HSE06 hybrid DFT run on ScV₂ [I4/mmm], (110) face, 6.7 Å thick film finished: calculated bandgap energy = 0.0 eV
vdW-DF2 run on Au₆CuAl₂ [Fmmm] finished: calculated bandgap energy = 0.0 eV
HSE06 hybrid DFT run on YB₄ [P4/mbm] finished: calculated bandgap energy = 0.0 eV; vs lab value: band gap = 0 eV (tetragonal, a metal, no gap)
HSE06 hybrid DFT run on Ag₂SnSSe₂ [Cmc2₁], (010) face, 10.9 Å thick film finished: calculated bandgap energy = 1.5 eV
vdW-DF run on LaIrAl₂ [R3m], (112̄0) face, 8.7 Å thick film finished: calculated bandgap energy = 0.0 eV
HSE12s run on TiTa₂NbC₄ [I4̄m2], (100) face, 11.0 Å thick film finished: calculated bandgap energy = 0.0 eV
HSE06 hybrid DFT run on SrSn₂Se₃ [P3̄m1], (101̄0) face, 11.1 Å thick film finished: calculated bandgap energy = 1.0 eV
HSE06 hybrid DFT run on NpN [Fm3̄m], (001) face, 4.8 Å thick film finished: calculated bandgap energy = 0.0 eV; vs lab value: bulk NpN (NaCl type, Fm-3m): band gap = 0 eV (metallic, no gap)
HISS run on SrZrPt2 [P4/mmm], (110) surface, 9.6 Å film finished: calculated bandgap energy = 0.0 eV
PBEsol+D3(BJ) run on ordered In₀.₇₅Al₀.₂₅Sb [Amm2] finished: calculated bandgap energy = 0.0 eV
HSE06 hybrid DFT run on CrRh₂ [Cmcm], (001) face, 10.5 Å thick film finished: calculated bandgap energy = 0.0 eV
HSEsol run on Co₂Ni, (001) slab, film thickness ~10 Å, {100}-oriented with respect to the parent cubic axes, Rh in place of the outermost Co finished: calculated bandgap energy = 0.0 eV
r2SCAN0 run on Sc2LiAgHf2Se8 [Imm2] finished: calculated bandgap energy = 2.3 eV
HSE06 hybrid DFT run on Sr₂PdAg [P2₁/m] finished: calculated bandgap energy = 0.0 eV
DFT (PBEsol) run on Sc₂RhGa₃ [P6₃/mmc], (101̄0) face, 9.1 Å thick film finished: calculated bandgap energy = 0.0 eV
rev-vdW-DF2 run on ordered SnS₀.₅Se₁.₅ [R3̄m] (remark: doubtful: the gap is so narrow that the bands may be crossed or inverted) finished: calculated bandgap energy = 0.1 eV
r2SCAN meta-GGA run on CaRh₂GeP [I4mm] finished: calculated bandgap energy = 0.0 eV
PBEsol+DMFT run on Rh₂CoSn [I4/mmm], (100) face, 8.0 Å thick film finished: calculated bandgap energy = 0.0 eV
DFT-LDA run on CdSnSb2 [I-42d] finished: calculated bandgap energy = 0.0 eV
TM run on YMoN₃ [P2₁/m] finished: calculated bandgap energy = 1.4 eV
r2SCAN meta-GGA run on AgAl₆ [I4/mmm], (001) face, 13.7 Å thick film finished: calculated bandgap energy = 0.0 eV
HISS run on Fe₂Co₅Ge [Pbam] finished: calculated bandgap energy = 0.0 eV
HSE06 hybrid DFT run on Cs₂GeF₂BrCl₃ [Fmm2] finished: calculated bandgap energy = 4.3 eV
PBEsol+DMFT run on Fe₃AlGe, (101̄1) slab, ca. 8 Å thick, in the ordered crystal's own setting, outermost Al sites occupied by Ga finished: calculated bandgap energy = 0.0 eV